compound & method & remark & result \\
\hline
Amm2 BaTiO3 (010) deposited on Fd-3m Si (110), fit 3 & r²SCAN+rVV10 & - & interfacial work of separation 1.87 J/m²; shortest interfacial contact distance 1.70 Å; interface dipole barrier -1.39 eV \\
Pm-3m MgAu (110) deposited on Fm-3m CoSi2 (111) & r²SCAN+rVV10 & - & interfacial work of separation 2.28 J/m²; shortest interfacial contact distance 2.42 Å; contact potential across the interface -1.05 eV \\
R-3c LaAlO3(10-14) on F-43m ScPtSb(110) & r²SCAN+rVV10 & - & interfacial work of separation 1.51 J/m²; shortest interfacial contact distance 1.98 Å; interface dipole barrier -0.890 eV \\
Fm-3m TiN (100) deposited on Fm-3m ScSe (100) & r²SCAN+rVV10 & - & interfacial work of separation 1.01 J/m²; shortest interfacial contact distance 2.13 Å; contact potential across the interface -0.210 eV \\
P6422 TaSi2 (10-11) deposited on Cmcm ZrSi (010), fit 3 & r²SCAN+rVV10 & - & interfacial work of separation 2.83 J/m²; shortest interfacial contact distance 2.38 Å; contact potential across the interface 0.0565 eV \\
Fm-3m NdSe(100) on P42/mnm NiF2(100) & r²SCAN+rVV10 & this method failed a lab check: work of separation & interfacial work of separation 1.20 J/m² \\
F-43m GaAs(110) on Fm-3m BaSe(100) & r²SCAN+rVV10 & - & interfacial work of separation 0.340 J/m²; shortest interfacial contact distance 2.50 Å; interface dipole barrier 1.14 eV \\
P-3m1 SrMg2Bi2 (0001) deposited on F-43m AlAs (110) & r²SCAN+rVV10 & - & interfacial work of separation 0.749 J/m²; shortest interfacial contact distance 2.54 Å; interface dipole barrier -1.07 eV \\
I4/mcm Ta2Si (101) deposited on Fm-3m Cu (100), fit 2 & r²SCAN+rVV10 & - & interfacial work of separation 3.85 J/m²; shortest interfacial contact distance 2.33 Å; contact potential across the interface -0.551 eV \\
P-3m1 Ba5Nb4O15(0001) on P41212 SiO2(101) & r²SCAN+rVV10 & - & interfacial work of separation 0.401 J/m²; shortest interfacial contact distance 2.54 Å; interface dipole barrier -2.11 eV \\
P4/mmm MnPt (110) deposited on F-43m GaAs (110), fit 2 & r²SCAN+rVV10 & this method failed a lab check: work of separation & interfacial work of separation 1.90 J/m² \\
I4/mmm WSi2 (110) deposited on R-3m Bi2Te3 (0001) & r²SCAN+rVV10 & this method failed a lab check: work of separation & interfacial work of separation 1.38 J/m² \\